Calculated properties

compound, symmetry, system, theory, remark, result
Mn2As, P4/nmm, -, r²SCAN, -, formation enthalpy -0.36 eV per atom
VPo2, C2/m, -, "r2SCAN with spin-orbit coupling, self-consistent", -, magnetic anisotropy energy density K calculated self-consistently with r²SCAN 4.77 MJ/m³; magnetocrystalline anisotropy energy per magnetic site in r2SCAN with self-consistent spin-orbit coupling 2.539 meV
Mg2Si5N8, Cc, (001) surface, r²SCAN, may be polar, surface energy σ 2.51 J/m²
ZnFeInO4, P21/c, -, r2SCAN+U, -, formation enthalpy -1.78 eV per atom
Mn4Ga3Ge, P4/mmm, (421) surface, r²SCAN, -, surface energy σ 1.25 J/m²
SrLa2ZnO5, P21/c, -, r²SCAN, -, total magnetic moment per atom 0.00 Bohr magnetons per atom
CrFeNi2, I4/mmm, -, r²SCAN, -, V/N 11.4 A^3/atom
MgMn2MoO6, Ibca, -, r2SCAN+U, -, density ρ 4.93 g/cm3; formation energy ΔEcp relative to the most competing phases 40 meV atom⁻¹; Fermi-level density of states 0.02 per eV per atom
SrY2ZnO5, P21/c, -, "the learned potential PET-MAD, at its own relaxed structure and not DFT's", -, "volume V after geometry optimisation with a machine-learned force field 14.53 A^3/atom; MLIP formation energy (MLIP-relaxed structures) -3.114 eV per atom; ML-potential decomposition energy (negative if stable, all structures relaxed with the same potential) 95 meV atom⁻¹"
Co3SnSi, P4/nmm, -, r²SCAN, -, formation enthalpy -0.12 eV per atom
Ni3Pd5, Im-3m, -, r²SCAN, -, formation enthalpy 0.04 eV per atom
Fe9BeAl17, I4mm, -, r²SCAN, -, V/N 12.4 A^3/atom
TaFeSn4, P4/nbm, -, r²SCAN, -, density ρ 9.32 g/cm3; formation energy ΔEcp relative to the most competing phases 192 meV atom⁻¹; cohesion energy 4.12 eV per atom; Fermi-level density of states 0.69 per eV per atom
ErCoGe, P4/nmm, -, r²SCAN, -, bulk modulus B0 94 GPa
FePd6AlB, P4/n, -, r²SCAN, -, formation enthalpy -0.38 eV per atom
Zr5TiN2, Pmma, -, r²SCAN, -, formation enthalpy -1.05 eV per atom
TaVFe4, F-43m, "double counting: fixed, bands: r2scan, kelvin: 600", r2SCAN+DMFT at 600 K with a fixed double counting, -, "smaller of the magnetic-ion shares of the valence and conduction band edge states in DMFT, taken as 0 when no gap exists or a wide band sets it 0.00 %"
Ca3SiSe5, P42/mcm, -, r²SCAN, -, V/N 29.0 A^3/atom
Ni2Pd4Cu3, C2/m, -, r²SCAN, -, total magnetic moment per atom 0.26 Bohr magnetons per atom
CrMnAlSi3, Amm2, -, r²SCAN, -, computed minimum vertical gap between the valence and conduction bands 0.32 eV
ZrNiAg2, P4/nmm, -, r²SCAN, -, formation enthalpy -0.11 eV per atom
SrFe6Sb, C2/m, -, r²SCAN, -, density ρ 6.16 g/cm3; formation energy ΔEcp relative to the most competing phases 69 meV atom⁻¹; cohesion energy 4.26 eV per atom; Fermi-level density of states 0.61 per eV per atom
Hf4VC3P2, P-3m1, (10-12) surface, r²SCAN, -, work function φ 4.06 eV
MoF5, C2/m, -, r2SCAN+U+rVV10, -, bulk modulus B0 18 GPa
MnRuO4, I41md, -, r²SCAN, -, maximum local magnetic moment 2.47 Bohr magnetons; magnetization 0.00 T; absolute value of the spin polarization at EF 0.00 %
Zr2TiN4, P4122, -, r²SCAN, -, density ρ 5.38 g/cm3; formation energy ΔEcp relative to the most competing phases 89 meV atom⁻¹; cohesion energy 6.72 eV per atom
Bi2TeO6, Cmce, -, r²SCAN, -, density ρ 8.82 g/cm3; formation energy ΔEcp relative to the most competing phases 8 meV atom⁻¹; cohesion energy 3.91 eV per atom
CuAuSe, C222, -, r2SCAN+rVV10, -, formation enthalpy -0.06 eV per atom
W2FePd, P4/nmm, -, r²SCAN, -, V/N 14.9 A^3/atom
La4Zn5P, Pmmn, -, r²SCAN, the magnetic order is undecided, total magnetic moment per atom 0.19 Bohr magnetons per atom
Ti2TaC, P63/mmc, -, r²SCAN, -, density ρ 8.30 g/cm3; formation energy ΔEcp relative to the most competing phases 116 meV atom⁻¹; cohesion energy 6.69 eV per atom; Fermi-level density of states 0.90 per eV per atom
K7Mg3Os2Nb2O12F9, P4/nmm, -, r2SCAN+rVV10, -, density ρ 4.92 g/cm3; formation energy ΔEcp relative to the most competing phases 12 meV atom⁻¹; cohesion energy 5.21 eV per atom; Fermi-level density of states 0.05 per eV per atom